Compound  System  Method  Remark  Electronic energy of the third intermediate relative to the separated reactants (adduct) [kJ/mol]  Electronic energy of the fourth transition state relative to the separated reactants (Si-O forms) [kJ/mol]  Electronic energy of the fourth intermediate relative to the separated reactants (adduct) [kJ/mol]  Electronic energy of the fifth transition state relative to the separated reactants (2 H transfers) [kJ/mol]  Electronic energy of the fifth intermediate relative to the separated reactants (adduct) [kJ/mol]  Electronic energy of the sixth transition state relative to the separated reactants (Si-N breaks) [kJ/mol]
Si–N bond cleavage in the silicon nitride cluster model Si(NHSiH3)F2-NHSiH3 by two HF molecules in aqueous solution  1 M pre-complexed etchant, +3 explicit H2O, associative route  ωB97M-V/SMD//B3LYP-D4  this method missed its lab check  -56.3  -64.6  -135.0  -123.9  -136.9  -93.0